Calculated properties

[r2SCAN+rVV10] trigonal TiSnSe4 in P3m1, no. 156, V_Sn^0 defect, cell size N_atoms = 24: computed gap between filled and empty levels = 0.079 eV
[r2SCAN meta-GGA] orthorhombic Si2C in C222_1, no. 20: computed band gap = 0.00 eV
[DFT-LDA] rhombohedral Al2PAs in R3m, no. 160, V_P^0 defect, cell size N_atoms = 52: computed widest gap near the Fermi level = 0.886 eV, computed gap between filled and empty levels = 0.000 eV
[PBE+U] zinc-blende ZnS in F-43m, no. 216: computed band gap = 2.45 eV [observed: band gap = 3.6 eV (sphalerite)]
[DFT (PBE)] zinc-blende SiGe: highest zone-centre vibration of the computed cell = 399.1 cm⁻¹
[r2SCAN meta-GGA] Na3LiAl4O8 in C2, neutral Al vacancy (site 1 of 3), 32-atom cell: mean outward shift of the defect site's first shell of neighbours = 0.366 Å, largest shift of a host atom = 0.470 Å
[SCAN] trigonal ZrSeTe in P3m1, no. 156, H_i^0 defect, relative to the pure elements, supercell of 27 atoms (remark: doubtful: it includes the strain energy of another functional's geometry): defect formation energy = 0.66 eV
[DFT (PBEsol)] trigonal ReMoWO9 in P3m1, no. 156 (remark: doubtful: it includes the strain energy of another functional's geometry): energy of formation = -1.94 eV per atom
[PBE0@PBE] rhombohedral MgPbSSe in R3m, no. 160, (11-20) surface, t_film = 8.1 Å: computed smallest direct gap = 3.425 eV
[DFT (PBE)] Ga2PSb in R3m, (11-20) surface, 6.1 Å film (remark: doubtful: it includes the strain energy of another functional's geometry): surface energy = 0.48 J/m²
[SevenNet-l3i5 (machine-learned potential)] Si2GeO6 in C222: volume = 14.9 Å³ per atom
[PET-MAD-S 1.6 (machine-learned potential)] orthorhombic AgInBi in Imm2, no. 44: energy of formation = 0.13 eV per atom
[DFT (PBE)] BaTlSiH in P3m1, neutral Si vacancy, 36-atom cell: computed gap between filled and empty levels = 0.000 eV
[r2SCAN+D3(BJ)] Bi2Sb2SeSTe4, V_Te^0 defect (site 2 of 4) in a sheet, cell size N_atoms = 20 (remark: doubtful): net spin moment of the cell = 0.222 μB, largest spin moment on one atom = 0.051 μB
[DFT-LDA] trigonal Co2NiSi6 in P-3m1, no. 164, (10-10) surface, t_film = 6.5 Å: work function = 5.09 eV
[PET-OMAD-S (machine-learned potential)] orthorhombic In2GaSb3 in Imm2, no. 44: energy of formation = -0.08 eV per atom
[DFT (PBEsol)] orthorhombic CoNiSi2 in Pmn2_1, no. 31, (010) surface, t_film = 10.3 Å: surface energy = 2.92 J/m²
[PBE+D3(BJ)] trigonal TiS2 in P-3m1, no. 164, sheet, 1L (remark: doubtful): work function = 5.70 eV
[DFT (PBEsol)] CuPt-ordered Ga2AsSb in R3m, (11-20) surface, 4.2 Å film: computed band gap = 1.22 eV [observed: bulk GaAs0.5Sb0.5 (alloy, F-43m): band gap = 0.81 eV]
[DFT (PBEsol)] Cd2AsBr in P3m1, (11-20) surface, 4.5 Å film: electron affinity = 3.62 eV
[DFT (PBE)] In, (001) film, about 13 Å thick, with Ti for the outermost In (remark: doubtful): density of states within about 0.2 eV of the Fermi level = 1.228 states/eV per atom
[DFT (PBE)] monoclinic Pb2SnS2Se in Cm, no. 8: bulk modulus = 39 GPa
[LAK] hexagonal HfZr3 in P-6m2, no. 187, V_Hf^0 defect, in the zirconium-rich limit, using a cell of 36 atoms (remark: doubtful: it includes the strain energy of another functional's geometry): defect formation energy = 2.54 eV
[DFT (PBE)] monoclinic ScInSi2O7 in C2, no. 5: mean electronic relative permittivity = 3.528, long-wavelength refractive index (mean over directions) = 1.878